Computed values

Formula	Symmetry	Method	Result
C2H14Cl2CuN10O14	P-1	r2SCAN+rVV10 shifted to the HSE06 gap	principal index of refraction at λ = 589 nm with vibration direction 35° from c 1.49; index of refraction at 589 nm for light polarized almost perpendicular to the ac-plane 1.73; n (λ = 589 nm, E at 51° to a) 1.73
gold scandium sulfide AuScS₂	No. 12	r2SCAN shifted to the HSE06 gap	principal index of refraction at λ = 589 nm with vibration direction 9° from c 2.68; index of refraction for b-polarized light (589 nm) 3.08; refractive index nearly perpendicular to (100) at a wavelength of 589 nm 3.26
CsTl2SbBr6	R3	r2SCAN+rVV10 shifted to the HSE06 gap	n(E ⊥ c) at 589 nm 2.18; real part of the refractive index for E ∥ c at 589 nm 2.16
zinc tungsten molybdenum nitride Zn₂WMoN₄	No. 187	r2SCAN shifted to the HSE06 gap	n(E ⊥ c) at 589 nm 4.09; real part of the refractive index for E ∥ c at 589 nm 3.19
BaCrAsO₆	No. 149	r2SCAN+U shifted to the HSE06 gap	n(E ⊥ c) at 589 nm 2.29; real part of the refractive index for E ∥ c at 589 nm 2.15
lithium lanthanum plutonium sulfide LiLa₂PuS₅	No. 36	r2SCAN shifted to the HSE06 gap	refractive index n along [100] at λ = 589 nm 2.90; index of refraction for b-polarized light (589 nm) 2.72; real part of the refractive index for E ∥ c at 589 nm 2.61
rubidium neptunium oxide Rb₅NpO₆	No. 12	r2SCAN shifted to the HSE06 gap	n (λ = 589 nm, E at 5° to a) 1.83; index of refraction for b-polarized light (589 nm) 1.83; n (λ = 589 nm, E nearly ⊥ ab) 1.85
sodium strontium arsenide Na₄Sr₃As₄	No. 71	r2SCAN+rVV10 shifted to the HSE06 gap	refractive index n along [100] at λ = 589 nm 3.22; index of refraction for b-polarized light (589 nm) 3.35; real part of the refractive index for E ∥ c at 589 nm 2.92
Sr2ZnHfSe5	Cmc21	r2SCAN+rVV10 shifted to the HSE06 gap	refractive index n along [100] at λ = 589 nm 2.96; index of refraction for b-polarized light (589 nm) 2.86; real part of the refractive index for E ∥ c at 589 nm 2.78
C₄H₅O₃F₃	No. 5	r2SCAN+rVV10 shifted to the HSE06 gap	refractive index nearly perpendicular to (100) at a wavelength of 589 nm 1.43; index of refraction for b-polarized light (589 nm) 1.51; principal index of refraction at λ = 589 nm with vibration direction 9° from c 1.56
Ca₂MnO₃(PO₄)	No. 8	r2SCAN+U shifted to the HSE06 gap	n (λ = 589 nm, E at 23° to a) 1.83; index of refraction for b-polarized light (589 nm) 1.90; principal index of refraction at λ = 589 nm with vibration direction 34° from c 1.91
yttrium copper fluoride YCuF₅	No. 15	r2SCAN shifted to the HSE06 gap	index of refraction for b-polarized light (589 nm) 1.43; n (λ = 589 nm, E at 3° to a) 1.47; n (λ = 589 nm, E nearly ⊥ ab) 1.48